[DFT-r2SCAN] sphalerite-type CdTe, interstitial hydrogen atom (H_i), charge +1, atom: Te with 1 H at 1.67 Å and 3 Cd at 2.93 to 2.94 Å, 1.7 Å from the defect: Bader charge of Te (ground state) = -0.09 e, change in the Bader charge of Te (from the perfect crystal) = 0.51 e